CsSmGeS4 (P212121): calculated and measured properties

Density: calculated: r2SCAN meta-GGA 4.01 g/cm³; r2SCAN+rVV10 4.15 g/cm³ | expt.: 4.12 g/cm³ (orthorhombic, calculated from X-ray cell)